Compound & Symmetry & Method & Remark & Result \\
\hline
monoclinic Ag2NiBa6 & #14 & DFT-r2SCAN & - & Ba 5p PDOS per atom integrated over occupied states 6.0; occupied Ba 5p band center relative to the Fermi level -14.46 eV; Ni 3d PDOS per atom integrated over occupied states 9.2; occupied Ni 3d band center relative to the Fermi level -1.61 eV; Ag 4d PDOS per atom integrated over occupied states 9.9; occupied Ag 4d band center relative to the Fermi level -4.85 eV \\
ZrGeTe3Se & Cmc21 & r²SCAN+rVV10 & - & in-plane electron effective mass 0.39 m0; electron DOS mass mde 0.89 m0; effective density of states for electrons at T = 300 K 2.1e+19 cm⁻³; energy separation between the two lowest conduction bands 0.00 eV; hole effective mass mh* 0.51 m0; hole effective mass parallel to the layers 0.48 m0 \\
monoclinic OsU3Tl2O12 & #8 & DFT-r2SCAN & - & atomic volume 18.3 Å3/atom \\
trigonal InCu2DyO4 & #164 & DFT-HSE06 & 4f levels left out & computed bandgap 1.90 eV \\
monoclinic TaCo2Te3 & #11 & r²SCAN+rVV10 & - & Co 3d PDOS per atom integrated over occupied states 7.9; occupied Co 3d band center relative to the Fermi level -2.23 eV; Ta 5d PDOS per atom integrated over occupied states 4.1; occupied Ta 5d band center relative to the Fermi level -2.97 eV; Te 5s PDOS per atom integrated over occupied states 1.8; occupied Te 5s band center relative to the Fermi level -11.83 eV \\
SmCd2 & P6/mmm & DFT-r2SCAN & - & total mag. moment w/o 4f contribution 0.24 μB per formula unit; magnetisation excluding the 4f contribution 0.038 T; spin polarization P at EF (%, excl. 4f moments) 16 \\
Mn3GeC & Pm-3m & DFT-r2SCAN & - & ε2^inter(3 eV) 14; ε2^inter(5 eV) 8.5 \\
monoclinic CrCoRbTe3 & #11 & r²SCAN+rVV10 & - & electronic DOS at the Fermi energy 0.27 per eV per atom \\
tetragonal AlCaSr2 & #123 & DFT-r2SCAN & - & Al quadrupolar asymmetry parameter ηQ 0.00; Al quadrupolar coupling magnitude 2.77 MHz; highest nuclear quadrupole resonance frequency of aluminum 0.830 MHz \\
hexagonal Zn2Rh3Sr & #191 & DFT-r2SCAN & metallic, and in good metals electrons carry most of the heat & Pugh's ratio B/G 2.38; longitudinal wave velocity 4.87 km/s; shear-wave speed cs 2.53 km/s; Debye sound velocity vD 2.83 km/s; θD 325 K; κL,min 0.82 W/mK \\
triclinic C22H42Si2 & #2 & r²SCAN+rVV10 & - & Pugh's ratio B/G 1.95; longitudinal wave velocity 4.03 km/s; shear-wave speed cs 2.22 km/s; Debye sound velocity vD 2.48 km/s; θD 363 K; κL,min 1.1 W/mK \\
Zr4Au2In5 & P2/m & DFT-r2SCAN & - & ε2^inter(0.5 eV) 60; ε2^inter(0.75 eV) 41; ε2^inter(1 eV) 33; ε2^inter(1.25 eV) 27; ε2^inter(1.5 eV) 26; ε2^inter(2 eV) 22 \\
orthorhombic NiMgF4 & #65 & r²SCAN+U & - & spacing between the uppermost valence band and the next one of like spin 0.13 eV \\
rhombohedral NiScGe2 & #166 & DFT-r2SCAN & - & Ge 4p PDOS per atom integrated over occupied states 3.0; occupied Ge 4p band center relative to the Fermi level -3.80 eV \\
tetragonal Ba3SiO5 (tribarium silicate) & #140 & DFT-HSE06 & - & computed bandgap 5.01 eV \\
trigonal ScY3C2S2 & #156 & DFT-r2SCAN & - & K0 115 GPa \\